Calculated properties

r²SCAN predicts that Rh2ErB2C in I4/mmm has a C 2p orbital occupancy per atom of 3.4 and an occupied C 2p band centre relative to EF of -4.39 eV.
r²SCAN gives BiCaSrSbO6 in P222 a Bi 6s orbital occupancy per atom of 1.8, an occupied Bi 6s band center relative to the valence band maximum of -8.14 eV, a Bi 6p orbital occupancy per atom of 1.3, an occupied Bi 6p band center relative to the valence band maximum of -4.56 eV, a Sb 5s orbital occupancy per atom of 0.7 and an occupied Sb 5s band center relative to the valence band maximum of -8.38 eV.
r2SCAN+rVV10 gives EuFrSiS4 in P2_12_12_1 a Eu 5d orbital occupancy per atom of 1.7, a Eu 4f orbital occupancy per atom of 6.4, an occupied Eu 4f band center relative to the valence band maximum of -0.94 eV, a Si 3p orbital occupancy per atom of 2.2, a S 3p orbital occupancy per atom of 4.7 and an occupied S 3p band center relative to the valence band maximum of -1.77 eV.
r²SCAN predicts that Mn2YBC in Cm has an Y 4d orbital occupancy per atom of 2.1, a Mn 3d orbital occupancy per atom of 5.7, an occupied Mn 3d band centre relative to EF of -2.48 eV, a B 2p orbital occupancy per atom of 2.7, an occupied B 2p band centre relative to EF of -2.89 eV and a C 2p orbital occupancy per atom of 3.3.
r²SCAN gives Sm3Ba3NaSi6O20 in Ama2 an O 2p orbital occupancy per atom of 5.1 and an occupied O 2p band center relative to the valence band maximum of -2.03 eV.
r²SCAN gives GaZnZr2 in P2_1/m a Zr 4d orbital occupancy per atom of 3.1, an occupied Zr 4d band centre relative to EF of -1.42 eV, a Zn 3d orbital occupancy per atom of 9.9, an occupied Zn 3d band centre relative to EF of -7.24 eV, a Ga 4s orbital occupancy per atom of 1.2 and an occupied Ga 4s band centre relative to EF of -6.58 eV.
r2SCAN+rVV10 predicts that CuC10N2H6I4Br2 in P-1 has a Cu 3d orbital occupancy per atom of 9.4, an occupied Cu 3d band center relative to the valence band maximum of -2.55 eV, a C 2p orbital occupancy per atom of 2.7, an occupied C 2p band center relative to the valence band maximum of -5.47 eV, a N 2p orbital occupancy per atom of 3.4 and an occupied N 2p band center relative to the valence band maximum of -5.60 eV.
r²SCAN gives ReGd3O8 in P2_1/c a Gd 5d orbital occupancy per atom of 1.1, an occupied Gd 5d band center relative to the valence band maximum of -2.46 eV, a Gd 4f orbital occupancy per atom of 7.1, an occupied Gd 4f band center relative to the valence band maximum of -2.27 eV, a Re 5d orbital occupancy per atom of 3.8 and an occupied Re 5d band center relative to the valence band maximum of -5.36 eV.
r²SCAN gives KCuCdF6 in Imma a K 3p orbital occupancy per atom of 6.0, an occupied K 3p band center relative to the valence band maximum of -9.90 eV, a Cu 3d orbital occupancy per atom of 8.7, an occupied Cu 3d band center relative to the valence band maximum of -3.45 eV, a Cd 4d orbital occupancy per atom of 10 and an occupied Cd 4d band center relative to the valence band maximum of -5.17 eV.
r²SCAN gives Rh2SnAs in P21/c an As 4s orbital occupancy per atom of 1.6, an occupied As 4s band centre relative to EF of -12.24 eV, an As 4p orbital occupancy per atom of 3.3 and an occupied As 4p band centre relative to EF of -4.80 eV.
r²SCAN gives Nb6InSn in Amm2 a Sn 5s orbital occupancy per atom of 1.2, an occupied Sn 5s band centre relative to EF of -8.47 eV, a Sn 5p orbital occupancy per atom of 2.9 and an occupied Sn 5p band centre relative to EF of -3.29 eV.
r²SCAN predicts that V3W3Al in P-1 has a V 3d orbital occupancy per atom of 3.9, an occupied V 3d band centre relative to EF of -1.44 eV, a W 5d orbital occupancy per atom of 5.0, an occupied W 5d band centre relative to EF of -2.46 eV, an Al 3p orbital occupancy per atom of 2.5 and an occupied Al 3p band centre relative to EF of -3.08 eV.
r2SCAN+U gives Ni4Nb2O9 in Pbcn a Ni 3d orbital occupancy per atom of 8.2, an occupied Ni 3d band center relative to the valence band maximum of -2.81 eV, a Nb 4d orbital occupancy per atom of 2.5, an occupied Nb 4d band center relative to the valence band maximum of -4.32 eV, an O 2p orbital occupancy per atom of 5.0 and an occupied O 2p band center relative to the valence band maximum of -3.22 eV.
r²SCAN predicts that Ga3Zn2Ba in P6/mmm has a Ba 5p orbital occupancy per atom of 6.0, an occupied Ba 5p band centre relative to EF of -13.75 eV, a Zn 3d orbital occupancy per atom of 10, an occupied Zn 3d band centre relative to EF of -7.81 eV, a Ga 4s orbital occupancy per atom of 1.4 and an occupied Ga 4s band centre relative to EF of -6.12 eV.
r²SCAN predicts that IrCaGe3 in I4mm has an Ir 5d orbital occupancy per atom of 8.2, an occupied Ir 5d band centre relative to EF of -3.22 eV, a Ge 4s orbital occupancy per atom of 1.5, an occupied Ge 4s band centre relative to EF of -8.56 eV, a Ge 4p orbital occupancy per atom of 2.8 and an occupied Ge 4p band centre relative to EF of -3.56 eV.
r²SCAN gives Ir3RhCa2As4 in P-4m2 a Rh 4d orbital occupancy per atom of 8.3, an occupied Rh 4d band centre relative to EF of -2.97 eV, an Ir 5d orbital occupancy per atom of 8.0, an occupied Ir 5d band centre relative to EF of -3.34 eV, an As 4s orbital occupancy per atom of 1.6 and an occupied As 4s band centre relative to EF of -12.37 eV.
r²SCAN predicts that V2CuO6 in P-1 has a Cu 3d orbital occupancy per atom of 9.1, an occupied Cu 3d band center relative to the valence band maximum of -1.99 eV, a V 3d orbital occupancy per atom of 2.9, an occupied V 3d band center relative to the valence band maximum of -3.81 eV, an O 2p orbital occupancy per atom of 4.8 and an occupied O 2p band center relative to the valence band maximum of -3.03 eV.
r2SCAN+rVV10 gives La6SbAs3Se2 in C2/m a La 5d orbital occupancy per atom of 2.0, a La 4f orbital occupancy per atom of 0.2, an occupied La 4f band centre relative to EF of -2.21 eV, a Sb 5s orbital occupancy per atom of 1.5, an occupied Sb 5s band centre relative to EF of -9.13 eV and a Sb 5p orbital occupancy per atom of 3.7.
r²SCAN predicts that FrHF2 in I4/mcm has a H 1s orbital occupancy per atom of 0.3, an occupied H 1s band center relative to the valence band maximum of -4.83 eV, a F 2p orbital occupancy per atom of 5.7 and an occupied F 2p band center relative to the valence band maximum of -1.06 eV.
r²SCAN gives ZnIr4La in P-6m2 a La 5d orbital occupancy per atom of 2.3, an occupied La 5d band centre relative to EF of -3.04 eV, a La 4f orbital occupancy per atom of 0.2, an occupied La 4f band centre relative to EF of -1.85 eV, an Ir 5d orbital occupancy per atom of 8.0 and an occupied Ir 5d band centre relative to EF of -3.02 eV.
r²SCAN predicts that AlAgLa4 in P2_1/m has a La 5d orbital occupancy per atom of 2.3, an occupied La 5d band centre relative to EF of -1.21 eV, a La 4f orbital occupancy per atom of 0.1, an occupied La 4f band centre relative to EF of -0.91 eV, an Ag 4d orbital occupancy per atom of 9.7 and an occupied Ag 4d band centre relative to EF of -5.08 eV.
r²SCAN predicts that TaAgO3 in R-3 has an Ag 4d orbital occupancy per atom of 9.9, an occupied Ag 4d band center relative to the valence band maximum of -1.26 eV, a Ta 5d orbital occupancy per atom of 2.3, an occupied Ta 5d band center relative to the valence band maximum of -4.64 eV, an O 2p orbital occupancy per atom of 4.9 and an occupied O 2p band center relative to the valence band maximum of -3.41 eV.
r²SCAN predicts that Rh2SrBaN2 in P-4m2 has a Ba 5p orbital occupancy per atom of 6.0, an occupied Ba 5p band centre relative to EF of -12.92 eV, a Rh 4d orbital occupancy per atom of 8.0, an occupied Rh 4d band centre relative to EF of -2.24 eV, a N 2p orbital occupancy per atom of 4.2 and an occupied N 2p band centre relative to EF of -3.92 eV.
r2SCAN+rVV10 predicts that Y5LaTe6 in C2/m has a Te 5p orbital occupancy per atom of 4.5 and an occupied Te 5p band centre relative to EF of -4.58 eV.